PBEsol run on monoclinic V₂NiCuO₇ [Cc] finished: polycrystalline shear modulus in the Voigt-Reuss-Hill approximation = 30.46 GPa, Young's modulus (Voigt–Reuss–Hill average) = 82.12 GPa, Γ-point frequency of the computational cell's topmost phonon branch = 937.0 cm⁻¹, maximum site-projected spin moment = 1.510 μ_B, isotropic Poisson ratio (VRH) = 0.348, polycrystalline P-wave velocity = 5.788 km/s
MACE-MPA-0 (machine-learned potential) run on Ag2ZnAlTe4 [I-4], In substituting for Al, 1 in 4 finished: substitutional energy = 0.29 eV
optB86b-vdW run on Nb2ZrVB3 [Cm] (remark: doubtful: it includes the strain energy of another functional's geometry) finished: ΔH_mix relative to Nb₂V₂B₃ (C2/m) and Nb₂Zr₂B₃ (C2/m) = 45.41 meV/atom
PBEsol run on tetragonal Pd₄CaGe₂ [P4₂/mnm], Ag-for-Pd substitution, 1 in 16 finished: substitutional energy = 0.88 eV
PBEsol+DMFT run on rutile VO₂ [P4₂/mnm], Si-for-O substitution, 25% Si finished: largest paramagnetic-state d-shell local moment at long times = 1.217 μ_B, largest instantaneous d-electron local moment = 1.981 μ_B
r²SCAN+rVV10 run on orthorhombic Ga₂BN₂P [Imm2] finished: directionally averaged hole effective mass (harmonic mean) = 0.350 m₀
PBEsol run on orthorhombic Cd₂MgSSe₂ [Immm], (001)-oriented surface, 11.7 Å film finished: γ_surf = 0.55 J/m^2
OFR2 run on orthorhombic AsS [P2₁2₁2₁], neutral As self-interstitial, 32-atom cell, As-rich (remark: doubtful: it includes the strain energy of another functional's geometry) finished: ΔE_f = 0.75 eV